At the PBEsol on HSE06 geometries level, the complex formed by an O vacancy and Ga incorporated on the Zr sublattice (V_O–Ga_Zr) in monoclinic ZrO₂ (charge +2, spin 1/2, on the O site with 3 Zr at a mean 2.09 Å, about C1 symmetry, nucleus: Zr with 6 O at 2.02 to 2.20 Å, 2.18 Å from the atom with the most spin) (remark: the isotropic part is numerically unsure by about 3 MHz; the isotropic part lacks core polarization) shows a ⁹¹Zr isotropic hyperfine coupling constant of 10.1 MHz.